When tetragonal Ca1 Fe1 P2 Ru1 in I-4m2 is calculated with TM, the formation enthalpy is -0.84 eV atom⁻¹.

We ran DFT (PBEsol) on tetragonal Cu2 Ge1 Lu1 P1 in I4mm and found that its formation enthalpy is -0.53 eV atom⁻¹.